First-principles data

monoclinic ZrO2 in P21/c, Si on Zr's site next to interstitial O, charge -1, spin 1/2, about C1 symmetry, nucleus: O with 4 Zr at 2.15 to 2.26 Å and 1 O at 2.37 Å, 3.95 Å from the atom with the most spin | r2SCAN on HSE06 geometries (remark: this charge is never the stable one; in a test radical the isotropic part was over 25% off the all-electron value) | ¹⁷O Fermi contact term -5.91 MHz | anisotropic ¹⁷O hyperfine coupling constant b (A∥ = a + 2b) -3.13 MHz
β-gallium oxide in C2/m, no. 12, gallium-site gold (AuGa), charge +1, spin 1/2, on the Ga site with 6 O at a mean 2.00 Å, about C1 symmetry, nucleus: O with 3 Ga at 1.92 to 2.15 Å and 1 Au at 2.03 Å, 2.03 Å from the atom with the most spin | HSE06 | ¹⁷O Fermi contact term -12.9 MHz | anisotropic ¹⁷O hyperfine coupling constant b (A∥ = a + 2b) -5.54 MHz | quadrupolar coupling constant χ of oxygen-17 -5.87 MHz | EFG asymmetry parameter η 0.43 | Voronoi spin population of the atom 0.028 electrons | s-projected spin magnetization within the atom's PAW sphere 0.002 electrons
m-hafnium oxide, tin-tungsten pair (SnHf–WHf), charge +1, spin 1/2, about C1 symmetry, nucleus: O with 1 W at 1.97 Å and 2 Hf at 2.10 to 2.17 Å, 1.97 Å from the atom with the most spin | PBEsol on HSE06 geometries | ¹⁷O Fermi contact term 1.60 MHz | anisotropic ¹⁷O hyperfine coupling constant b (A∥ = a + 2b) -5.40 MHz | quadrupolar coupling constant χ of oxygen-17 -2.58 MHz | Voronoi spin population of the atom 0.041 electrons
α-Al2O3 in R-3c, Ca on Al's site next to Y on Al's site, charge 0, spin 1/2, about C1 symmetry, nucleus: O with 3 Al at 1.87 to 1.98 Å and 1 Ca at 2.47 Å, with the most spin | r2SCAN on HSE06 geometries (remark: in a test radical the isotropic part was over 25% off the all-electron value) | ¹⁷O Fermi contact term -76.0 MHz | anisotropic ¹⁷O hyperfine coupling constant b (A∥ = a + 2b) -87.5 MHz
ordered Hf0.5Zr0.5O2 in Pc, no. 7, fluorine-nitrogen pair (FO–NO), polar orthorhombic phase, Hf and Zr in alternate (001) planes, charge +1, spin 1/2, on the O site with 1 Hf and 2 Zr at a mean 2.11 Å and the O site with 2 Hf and 1 Zr at a mean 2.11 Å, about C1 symmetry, nucleus: O with 2 Hf at 2.04 to 2.17 Å and 1 Zr at 2.16 Å, 2.63 Å from the atom with the most spin | PBEsol on HSE06 geometries (remark: this charge is never the stable one) | ¹⁷O Fermi contact term -14.2 MHz | anisotropic ¹⁷O hyperfine coupling constant b (A∥ = a + 2b) -10.5 MHz | quadrupolar coupling constant χ of oxygen-17 1.50 MHz | Voronoi spin population of the atom 0.066 electrons